First-principles data

Ta2C (space group Pbcn) by r2SCAN -> real part of the dielectric function at 633 nm 4.3, imaginary permittivity ε″ at 633 nm 20
Sc6BSe5 (space group C2/m) by r2SCAN -> real part of the dielectric function at 633 nm 4.5, imaginary permittivity ε″ at 633 nm 8.3
La2Pt4GaSi3 (space group P-4m2) by r2SCAN -> real part of the dielectric function at 633 nm -3.4, imaginary permittivity ε″ at 633 nm 12
Nb2NiIr (space group P4/mmm) by r2SCAN -> real part of the dielectric function at 633 nm -4.5, imaginary permittivity ε″ at 633 nm 37
BaCd (space group Pm-3m) by r2SCAN -> real part of the dielectric function at 633 nm -2.1, imaginary permittivity ε″ at 633 nm 13
Sr2Pd3BiSb4 (space group P-4m2) by r2SCAN+rVV10 -> real part of the dielectric function at 633 nm 4.1, imaginary permittivity ε″ at 633 nm 17
MgSn3Te4 (space group P4/mmm) by r2SCAN+rVV10 -> real part of the dielectric function at 633 nm -13, imaginary permittivity ε″ at 633 nm 36
LaRh2As2 (space group C2/m) by r2SCAN -> real part of the dielectric function at 633 nm 1.6, imaginary permittivity ε″ at 633 nm 15